DFT results

| Formula | Space group | System | Theory | Remark | Result |
|---|---|---|---|---|---|
| cubic MnCoIn2 | Fm-3m | pressurized to 3 GPa | LDA | - | average vF 3.248 10⁵ m/s; largest atomic spin magnetic moment 3.229 μB |
| tetragonal CoPtSi2 | P4mm | - | PBEsol | - | average vF 3.559 10⁵ m/s |
| CdAl | R-3m | - | LDA | doubtful | average vF 14.84 10⁵ m/s |
| rhombohedral PbVN2 | R-3m | - | LAK | - | average vF 4.895 10⁵ m/s |